First-principles data

PBE+D3(BJ) gives orthorhombic dicalcium silicide (+5.4% [100]/[010] shear strain) a lowest zone-centre optic mode frequency (negative when imaginary) of 94.79 1/cm.